1. antifluorite K2PtCl6 (Fm-3m), neutral Pt vacancy, 36-atom cell: GGA-PBEsol average outward breathing displacement of the defect's nearest neighbours 0.055 Å, largest host-atom relaxation distance 0.128 Å
2. rutile-type SiO2, neutral vacant oxygen site, supercell size: 24 atoms: GGA-PBE average outward breathing displacement of the defect's nearest neighbours -0.041 Å, largest host-atom relaxation distance 0.085 Å
3. FeAl2O4 (Fd-3m), neutral Fe vacancy, 28-atom cell: GGA-PBE average outward breathing displacement of the defect's nearest neighbours 0.057 Å, largest host-atom relaxation distance 0.093 Å
4. IrRhAl4 (I4/mmm), neutral Rh vacancy, 24-atom cell: GGA-PBE average outward breathing displacement of the defect's nearest neighbours -0.024 Å, largest host-atom relaxation distance 0.088 Å